trigonal MgCdS2 [P3m1, No. 156]; r2SCANh (remark: doubtful: it includes the strain energy of another functional's geometry); energy relative to the P-4m2 structure -0.13 meV/atom
CuPt-ordered InGaP2; WC (remark: doubtful: it includes the strain energy of another functional's geometry); energy relative to the P-4m2 structure 8.81 meV/atom